DFT results

At the PBE0-D3(BJ)//ωB97X-D3(BJ) level, the reaction of Nb(CH3)3Cl2 with SiH4 to form Nb(SiH3)(CH3)3Cl and HCl in the gas phase (remark: not checked against measurements) shows a 298 K activation enthalpy for the singlet channel measured from the separated-reactant asymptote of 151.6 kJ/mol.